Na2LiWO3F3 [R3, rhombohedral]
functional: r²SCAN
remark: doubtful: the cell and its end members may not have kept one structure
mixing enthalpy with respect to R3 Na3WO3F3 and R3 Li3WO3F3: 8.832 meV per atom